First-principles data

1. a-In-Ga-O (cation ratio In:Ga = 1:5), In atom (with a share of the trapped electrons; neighbours O at 2.10, 2.10, 2.37 and 2.57 Å; nearest metal In at 2.84 Å; 3.3 Å from the defect) at interstitial H (charge -1; as a hydroxyl; nearest metals Ga at 2.6 Å, Ga at 2.6 Å, In at 2.8 Å, Ga at 3.1 Å and Ga at 3.1 Å): HSE06 ΔSCF on r²SCAN geometries (remark: not checked against measurements; a learned potential made the glass; metals trap two of the electrons, and in HSE06 such forms are almost never as stable as charge +1; without the cell's charged background, about 0.2 eV higher per unit of positive charge) In 3d XPS binding energy shift vs. the mean over In atoms in the defect-free film -0.60 eV
2. gaseous Ni(dmae)2, dmae: 2-dimethylaminoethoxo: ωB97M-V//PBE0-D3(BJ) (remark: a ground state's spin is unsure) ground-spin-state multiplicity 1
3. amorphous Al₂O₃ surface bearing 7.2 OH groups per nm², reaction SiH4 → SiH3* + H*, 1.11 nm² of surface per supercell: rev-vdW-DF2//r²SCAN+rVV10 (remark: not checked against measurements; one patch of a glass that a learned potential made; the slab has a lower form) E(adsorbed products) − E(separated reactants), with the surface annealed 0.28 eV
4. the gas-phase dissociation CoCl2(NH3)⁻ (in loosely held pieces) → CoCl(NH3) + Cl⁻: ωB97M-V//ωB97X-D3(BJ) (remark: not checked against measurements) energy of dissociation at 0 K 1.70 eV
5. a single Cu adatom on Ru(0001) with W in a quarter of its top layer: transition-state theory on RPBE with r²SCAN+rVV10's prefactor (remark: not checked against measurements; the added element's arrangement is assumed) hopping rate per path in the easiest direction at 25 °C 1.4e+10 s⁻¹, hopping rate per path in the easiest direction at 100 °C 3.7e+10 s⁻¹
6. InGaZnO₄ in the amorphous phase, O atom (bonded to 1 In, 2 Ga and 1 Zn; 2.65 Å from the defect) at an O vacancy holding one H (charge +1; as H on metal; the missing O was bonded to 3 In and 1 Zn; nearest metals Zn at 1.8 Å, In at 2.2 Å, In at 2.3 Å, In at 2.5 Å and Zn at 3.0 Å): DFT-r2SCAN (remark: not checked against measurements; a learned potential made the glass; without the cell's charged background, about 0.2 eV higher per unit of positive charge; with the core hole its sign may differ) initial-state chemical shift of the O 1s binding energy from its mean in the defect-free film 0.73 eV, O 1s binding energy shift in the initial-state approximation, relative to the same atom without the defect 0.28 eV
7. 180° domain wall on the (10-10) plane in wurtzite ZnO, zigzag IDB*, +5% biaxial strain in the c-plane: r²SCAN+rVV10 (remark: not checked against measurements; small changes of the gap are unreliable) theoretical electronic band gap (of a single domain, on the supercell's k-mesh) 1.3 eV, theoretical electronic band gap (with the walls, on the supercell's k-mesh) 1.2 eV, VBM energy measured from the VBM of a single domain 0.01 eV, CBM relative to the single-domain CBM 0.01 eV
8. α-quartz SiO2 (P3221), Ir on Si's site, net spin 0 μB at charge +1 and 1 μB at charge 0, in a metastable form at charge 0: DD-r²SCAN (+1/0) defect level above the top of the valence band 3.80 eV, (+1/0) defect level below the bottom of the conduction band 6.78 eV